{"compound": "hexagonal Ta3CN2", "space_group": "P-6m2", "method": "LDA", "N(E) within ~0.4 eV of EF [states/eV per atom]": 0.387}